Simulation summary

With r2SCAN meta-GGA, we obtain for B substituting for Si at the (131) twin boundary in C54 TiSi2 (substituting for Si on the boundary plane, one solute atom per 0.73 nm², with a the shortest axis and c the longest) (remark: not checked against measurements; the solute relaxes over 1 Å off that site) a segregation energy from a substitutional site in bulk TiSi2 (negative if bound) of -0.29 eV.